Ba₃AlO₄F(010) surface (space group Pnma), top layer Ba, then O, from the bulk band edges by r2SCAN => ionization potential (IP) 3.41 eV
olivine-type Mg₂SiSe₄, F at the Se position (F_Se), 4c site (0.41, 0.25, 0.26), most favorable growth conditions for this defect by r²SCAN with HSE06 band edges => E_form at the VBM (q = +1) -0.12 eV, E_form at the VBM (q = 0) 2.12 eV, E_form at the VBM (q = -1) 3.86 eV
K₂Zr(BO₃)₂ (space group R-3m), Zr self-interstitial (Zrᵢ) by HSE06 (remark: further charges may be stable) => E(+4/+3) - E_VBM 1.65 eV, E_CBM - E(+4/+3) 3.65 eV, E(+3/+2) - E_VBM 2.68 eV, E_CBM - E(+3/+2) 2.62 eV, E(+2/+1) - E_VBM 3.49 eV, E_CBM - E(+2/+1) 1.80 eV
Bi₆TeO₁₂ (space group R-3), Sn at the Bi position (Sn_Bi), Δμ at the growth limit of lowest defect ΔH_f by r²SCAN+rVV10 with HSE06 band edges => formation energy with the Fermi level at midgap 1.54 eV